According to PBEsol, atomic hydrogen adsorbed on the (0001) surface of Ru (space group P63/mmc, No. 194) (unreconstructed, with the A step (close-packed, with a square microfacet), on the vicinal (01-19) surface with terraces 10.5 Å wide on average, between A and B steps in turn, one H per 8.1 Å of step, with H at the step, bonded to 2 Ru of the step's edge) (remark: converged only to about 0.04 eV) has a ΔΦ relative to the clean surface of 0.06 eV. According to r²SCAN with HSE06 band edges, Cr_Si in 4H-SiC (space group P63mc, No. 186) (on the 2b site with 4 C neighbours at a mean 1.89 Å, in the growth that favours it most, with chemical potentials relative to the elements of -0.01 eV for Cr and -0.59 eV for Si) (remark: an unsure finite-size correction; not checked against measurements) has a formation energy E_f of the defect with charge -3 for a Fermi level at the top of the valence band of 11.60 eV.